First-principles data

La$_{2}$RhAuCd$_{4}$ (Amm2) by r2SCAN meta-GGA -> closest La–Rh contact distance 2.58 Å, closest Rh–Cd contact distance 2.83 Å, closest Au–Cd contact distance 2.88 Å, closest La–Au contact distance 2.93 Å
Ce2PBr2 (P-3m1) by r2SCAN+rVV10 -> closest Ce–P contact distance 2.91 Å, closest Ce–Br contact distance 3.04 Å
knebelite (MnFeSiO$_{4}$) by r2SCAN+U -> closest Si–O contact distance 1.63 Å, closest Mn–O contact distance 2.12 Å, closest Fe–O contact distance 2.13 Å
Pd$_{2}$ZrTe$_{4}$ (Cmcm) by r2SCAN meta-GGA -> closest Pd–Te contact distance 2.65 Å, closest Zr–Te contact distance 2.92 Å
Mg$_{14}$CuGa (P$\bar{6}$m2) by r2SCAN meta-GGA -> closest Mg–Cu contact distance 3.01 Å, shortest Mg–Mg bond length 3.03 Å, closest Mg–Ga contact distance 3.09 Å
TaNbAu4 (Cmmm) by r2SCAN meta-GGA -> closest Nb–Au contact distance 2.86 Å, closest Ta–Au contact distance 2.86 Å
Sr$_{2}$AuZn (P2$_{1}$/m) by r2SCAN meta-GGA -> closest Au–Zn contact distance 2.68 Å, closest Sr–Zn contact distance 3.27 Å
cubic Laves phase NpRu$_{2}$ by r2SCAN meta-GGA -> shortest Ru–Ru bond length 2.65 Å, closest Np–Ru contact distance 3.11 Å